Calculated properties

When a metal with a share of the trapped electrons at interstitial H (charge -1; with two electrons trapped on metals) in a-In-Ga-O (cation ratio In:Ga = 3:1) is calculated with r2SCAN (remark: such values missed their lab check, which had only other elements; a learned potential made the glass; most sites may ionize in a larger cell; some sites aren't minima in HSE06; most sites include a lasting rearrangement of the glass; most sites are probably less stable than at charge +1), the mean magnitude of the ¹¹⁵In quadrupolar coupling constant C_Q over the 13 sites coordinated by 5 O is 203 MHz.
When SiMe3(NMe2) adsorbed on α-cristobalite SiO2(101) with 4.9 Cl per nm² (coverage 0.61 per nm², intact) is calculated with r2SCAN+rVV10 (remark: not checked against measurements), the ΔE_ads (negative means binding) is -0.41 eV.
When a surface Cu atom (bonded to 9 Cu, and to N of the adsorbate; 0.4 Å above the adsorbate-free surface's top heavy atom; one of 3 alike) beside intact adsorbed ZrCp(NMe2)3 on clean (111) surface of copper (coverage 0.67 per nm²) is calculated with RPBE ΔSCF on r2SCAN+rVV10 geometries (remark: its lab check passed, but had no case like this), the Cu 2p3/2 BE (vs. E_F, one-point calibration to experiment) is 932.58 eV and the Cu 2p3/2 binding energy shift relative to the substrate peak is -0.23 eV.
When the reaction Ga(CH3)3(g) + H* → Ga(CH3)2* + CH4(g) (exchange with a surface group; the two bonds swap partners) at a surface Ge atom on hydrogen-terminated Ge(001)-2×1 surface (2.56 nm² cell) is calculated with ωB97M-V//r2SCAN+rVV10 with a CCSD(T) cluster correction (remark: not checked against measurements), the E_ads before reaction (negative = bound) is -0.51 eV, the E_rxn (separated products vs. separated reactants) is -1.15 eV, the reaction energy ΔE, separated reactants → adsorbed products (before desorption) is -1.36 eV and the desorption energy of the volatile product is 0.21 eV.
When an O atom (bonded to 1 Ga and 2 Zn; 3.57 Å from the defect) at an O vacancy holding one H (charge +1; as H on metal; the missing O was bonded to 2 Ga and 1 Zn; nearest metals Ga at 1.5 Å, Ga at 2.1 Å, Zn at 2.3 Å, Ga at 3.3 Å and Ga at 3.4 Å) in a-Ga-Zn-O (cation ratio Ga:Zn = 1:1) is calculated with r2SCAN (remark: not checked against measurements; a learned potential made the glass; without the cell's charged background, about 0.2 eV higher per unit of positive charge; with the core hole its sign may differ), the ΔE_B(O 1s, initial state) with respect to the pristine-film O average is -0.31 eV and the O 1s binding energy shift in the initial-state approximation, relative to the same atom without the defect is -0.18 eV.
When an ordered monolayer of the sulfonic acid C6H6O3S (R-SO3H → RSO3* + H*, R = phenyl, H* on a surface anion) on unmodified MgO (100) surface is calculated with BEEF-vdW on rev-vdW-DF2 geometries (remark: this kind of calculation missed its lab check), the coverage Γ of lowest E per molecule (tested at 3.25, 3.79 and 4.55) is 3.79 molecules/nm².
When zinc blende GaN co-doped with 25% Mg and 25% Sn on the cation sites (stress-free, one quasi-random Ga24Mg12Sn12N48 cell) is calculated with PBEsol (remark: not checked against measurements), the energy relative to the wurtzite-type (B4) structure is 16.7 meV per formula unit.
When a Zn atom (bonded to 4 O; 3.14 Å from the defect) at an O vacancy with one H 3.4 Å away (charge -1; as H on metal; the missing O was bonded to 4 Zn; the metals nearest to the vacant site are In at 1.8 Å, Zn at 1.9 Å, Zn at 1.9 Å, Zn at 2.7 Å and Zn at 3.1 Å) in a-In-Zn-O (cation ratio In:Zn = 1:3) is calculated with r2SCAN (remark: such values missed their lab check; a learned potential made the glass; it may ionize in a larger cell; metals trap two of the electrons, and in HSE06 such forms are almost never as stable as charge +1), the ⁶⁷Zn quadrupole coupling constant (C_Q) is 10.4 MHz and the η_Q is 0.53.
We ran r2SCAN+rVV10 on polar orthorhombic HfO2 with Ce substituting for 12.5% of the cations ((001) film at -2% biaxial strain, one quasi-random Hf28Ce4O64 cell, single domain, axis 1 the long one and 3 along the polarization as counted from fluorite) (remark: not checked against measurements) and found that its C44 is 96 GPa, its C55 is 97 GPa and its C66 is 141 GPa.
We ran r2SCAN+rVV10 on a single Pt adatom on Si(111), with one F on each top Si atom (remark: the saddle lies beneath the surface; an idealized termination) and found that its d_min(adatom–Si) at the saddle point of the lowest-energy hopping path is 2.27 Å, its perpendicular height at the transition state for the most favourable hop, referenced to the clean surface's highest atom is -3.64 Å, its Bader charge at the transition state of the lowest-barrier hop is -1.20 e and its Hirshfeld spin moment (absolute value) of the diffusing adatom at the top of the lowest hopping barrier is 0.00 μ_B.
We ran HSE06 on r2SCAN geometries on Cl-doped InP (F-43m, 6.1×10²⁰ cm⁻³, 3.12% of P sites substituted) (periodic array of neutral dopants, at the undoped r2SCAN+rVV10 lattice, site symmetry m, no spin-orbit coupling) (remark: not checked against measurements; the host is distorted throughout the cell; other states lie between the host-like edges) and found that its calculated bandgap shift upon doping, measured between the host-like band edges is 0.134 eV and its calculated occupied–unoccupied gap of the doped cell on the sampled k-grid is 1.268 eV.
When substitutional Ga on the In site next to substitutional Zn on the In site (Ga_{In}–Zn_{In}) in bixbyite indium sesquioxide (charge 0, spin 1/2, on the In site with 6 O at a mean 2.18 Å and the In site with 6 O at a mean 2.19 Å, about C1 symmetry, nucleus: In with 6 O at 2.13 to 2.27 Å, 4.83 Å from the atom with the most spin) is calculated with HSE06 (remark: a lower, rearranged state exists), the net spin within the atom's Voronoi cell is 0.000 electrons, the s contribution to the site's PAW-sphere spin magnetisation is -0.001 electrons and the d-orbital spin population in the atom's PAW sphere is 0.001 electrons.